Formula; Space group; Functional; Result
Na3PtSb2; No. 71; r2SCAN+rVV10; "Vzz(Sb) 32.3 ×10²¹ V/m²; Sb quadrupolar asymmetry parameter ηQ 0.35; Sb NQCC (absolute value) 424 MHz; Sb NQR frequency ν_NQR (highest line) 124 MHz"
IrSbAs; No. 14; r2SCAN meta-GGA; "Vzz(Sb) -23.9 ×10²¹ V/m²; Sb quadrupolar asymmetry parameter ηQ 0.51; Sb NQCC (absolute value) 314 MHz; Sb NQR frequency ν_NQR (highest line) 90.0 MHz; Vzz(As) -7.40 ×10²¹ V/m²; As quadrupolar asymmetry parameter ηQ 0.99"
TiNi12Ge3; P4/mmm; r2SCAN meta-GGA; "Vzz(Ti) 1.04 ×10²¹ V/m²; Ti quadrupolar asymmetry parameter ηQ 0.00; Ti NQCC (absolute value) 6.24 MHz; Ti NQR frequency ν_NQR (highest line) 1.34 MHz"
YbSiO3; Pm-3m; r2SCAN meta-GGA; "Vzz(Yb) 0.00 ×10²¹ V/m²; Vzz(Si) 0.00 ×10²¹ V/m²; Vzz(O) 10.1 ×10²¹ V/m²; O quadrupolar asymmetry parameter ηQ 0.00; O NQCC (absolute value) 6.27 MHz; O NQR frequency ν_NQR (highest line) 1.88 MHz"
LiPt2; No. 227; r2SCAN meta-GGA; Vzz(Li) 0.00 ×10²¹ V/m²
SrZn13; No. 226; r2SCAN meta-GGA; Vzz(Sr) 0.00 ×10²¹ V/m²
Ba6Bi2ON; No. 225; r2SCAN+rVV10; "Vzz(Ba) -23.4 ×10²¹ V/m²; Ba quadrupolar asymmetry parameter ηQ 0.00; Ba NQCC (absolute value) 134 MHz; Ba NQR frequency ν_NQR (highest line) 66.9 MHz; Vzz(Bi) 0.00 ×10²¹ V/m²; Vzz(O) 0.00 ×10²¹ V/m²"
YCo3Ge2; P6/mmm; r2SCAN meta-GGA; "Vzz(Y) 2.62 ×10²¹ V/m²; Y quadrupolar asymmetry parameter ηQ 0.00; Vzz(Co) -2.81 ×10²¹ V/m²; Co quadrupolar asymmetry parameter ηQ 0.26; Co NQCC (absolute value) 28.5 MHz; Co NQR frequency ν_NQR (highest line) 6.08 MHz"
Sc3IrO; No. 63; r2SCAN meta-GGA; "Vzz(O) 1.72 ×10²¹ V/m²; O quadrupolar asymmetry parameter ηQ 0.20; O NQCC (absolute value) 1.07 MHz; O NQR frequency ν_NQR (highest line) 0.318 MHz"
BiCoPtO6; P-31c; r2SCAN+U; "Vzz(Bi) -9.03 ×10²¹ V/m²; Bi quadrupolar asymmetry parameter ηQ 0.00; Bi NQCC (absolute value) 92.2 MHz; Bi NQR frequency ν_NQR (highest line) 15.4 MHz; Vzz(Co) 0.17 ×10²¹ V/m²; Co quadrupolar asymmetry parameter ηQ 0.00"
ZnInSbF6; No. 143; r2SCAN+rVV10; "Vzz(Zn) 3.76 ×10²¹ V/m²; Zn quadrupolar asymmetry parameter ηQ 0.00; Zn NQCC (absolute value) 11.1 MHz; Zn NQR frequency ν_NQR (highest line) 3.33 MHz; Vzz(In) -6.71 ×10²¹ V/m²; In quadrupolar asymmetry parameter ηQ 0.00"
HgBeSe2; No. 122; r2SCAN meta-GGA; "Vzz(Be) -0.058 ×10²¹ V/m²; Be quadrupolar asymmetry parameter ηQ 0.00; Be NQCC (absolute value) 0.074 MHz; Be NQR frequency ν_NQR (highest line) 0.037 MHz; Vzz(Se) -6.08 ×10²¹ V/m²; Se quadrupolar asymmetry parameter ηQ 0.02"
CsKGeS3; C2/m; r2SCAN+rVV10; "Vzz(Cs) 4.72 ×10²¹ V/m²; Cs quadrupolar asymmetry parameter ηQ 0.25; Cs NQCC (absolute value) 0.392 MHz; Cs NQR frequency ν_NQR (highest line) 0.083 MHz; Vzz(K) -0.93 ×10²¹ V/m²; K quadrupolar asymmetry parameter ηQ 0.39"
TlAs2O6; P-31m; r2SCAN meta-GGA; "Vzz(As) 2.97 ×10²¹ V/m²; As quadrupolar asymmetry parameter ηQ 0.00; As NQCC (absolute value) 22.3 MHz; As NQR frequency ν_NQR (highest line) 11.2 MHz"
Tl2BaThSe4; No. 10; r2SCAN+rVV10; "Vzz(Ba) 6.59 ×10²¹ V/m²; Ba quadrupolar asymmetry parameter ηQ 0.93; Ba NQCC (absolute value) 37.6 MHz; Ba NQR frequency ν_NQR (highest line) 21.3 MHz; Vzz(Th) -17.6 ×10²¹ V/m²; Th quadrupolar asymmetry parameter ηQ 0.99"
BaAg2Zn3; C2/m; r2SCAN meta-GGA; "Vzz(Ba) -7.12 ×10²¹ V/m²; Ba quadrupolar asymmetry parameter ηQ 0.02; Ba NQCC (absolute value) 40.6 MHz; Ba NQR frequency ν_NQR (highest line) 20.3 MHz"
Ni5Pt4Cu4; I4/m; r2SCAN meta-GGA; "Vzz(Cu) -1.02 ×10²¹ V/m²; Cu quadrupolar asymmetry parameter ηQ 0.72; Cu NQCC (absolute value) 5.41 MHz; Cu NQR frequency ν_NQR (highest line) 2.93 MHz"
HfZr2Ni4Bi4; No. 121; r2SCAN meta-GGA; "Vzz(Hf) -3.68 ×10²¹ V/m²; Hf quadrupolar asymmetry parameter ηQ 0.00; Hf NQCC (absolute value) 300 MHz; Hf NQR frequency ν_NQR (highest line) 64.3 MHz; Vzz(Zr) -0.82 ×10²¹ V/m²; Zr quadrupolar asymmetry parameter ηQ 0.00"
Zr4InGaN2; No. 187; r2SCAN meta-GGA; "Vzz(In) -24.4 ×10²¹ V/m²; In quadrupolar asymmetry parameter ηQ 0.00; In NQCC (absolute value) 456 MHz; In NQR frequency ν_NQR (highest line) 76.0 MHz; Vzz(Ga) -15.7 ×10²¹ V/m²; Ga quadrupolar asymmetry parameter ηQ 0.00"
BaSc2Bi2O; P4/mmm; r2SCAN+rVV10; "Vzz(Ba) -0.09 ×10²¹ V/m²; Ba quadrupolar asymmetry parameter ηQ 0.00; Ba NQCC (absolute value) 0.524 MHz; Ba NQR frequency ν_NQR (highest line) 0.262 MHz; Vzz(Sc) -4.00 ×10²¹ V/m²; Sc quadrupolar asymmetry parameter ηQ 0.68"
Sr6RhIr; No. 12; r2SCAN+rVV10; "Vzz(Rh) 1.00 ×10²¹ V/m²; Rh quadrupolar asymmetry parameter ηQ 0.33"
CrPd6Te; P4/mmm; r2SCAN meta-GGA; "Vzz(Cr) -0.47 ×10²¹ V/m²; Cr quadrupolar asymmetry parameter ηQ 0.00; Cr NQCC (absolute value) 1.69 MHz; Cr NQR frequency ν_NQR (highest line) 0.847 MHz; Vzz(Te) 1.72 ×10²¹ V/m²; Te quadrupolar asymmetry parameter ηQ 0.00"
CsCdAsS3; No. 14; r2SCAN+rVV10; "Vzz(Cs) 3.32 ×10²¹ V/m²; Cs quadrupolar asymmetry parameter ηQ 0.81; Cs NQCC (absolute value) 0.275 MHz; Cs NQR frequency ν_NQR (highest line) 0.055 MHz; Vzz(Cd) -6.06 ×10²¹ V/m²; Cd quadrupolar asymmetry parameter ηQ 0.86"
(C2H6OS)(CH2Cl2); No. 2; r2SCAN+rVV10; "Vzz(O) 16.5 ×10²¹ V/m²; O quadrupolar asymmetry parameter ηQ 0.26; O NQCC (absolute value) 10.2 MHz; O NQR frequency ν_NQR (highest line) 3.02 MHz; Vzz(S) -19.9 ×10²¹ V/m²; S quadrupolar asymmetry parameter ηQ 0.27"